Simulation summary

bare anatase TiO2(101), surface Ti atom (bonded to 5 O, and to N of the adsorbate; 0.8 Å below the adsorbate-free surface's top heavy atom) beside intact adsorbed aniline, coverage 0.86 per nm² by r2SCAN+rVV10 => shortest Ti–O bond length 1.84 Å, distance from Ti to its farthest bonded O neighbor 2.04 Å, Ti(surface)-N(adsorbate) bond distance 2.34 Å